DFT results

r2SCAN+rVV10 gives InO2F4 in C2/m a magnitude of the O quadrupole coupling constant of 9.51 MHz, a highest O NQR frequency of 2.85 MHz, a F-site Vzz of -8.50 ×10²¹ V/m² and a ηQ(F) of 0.20.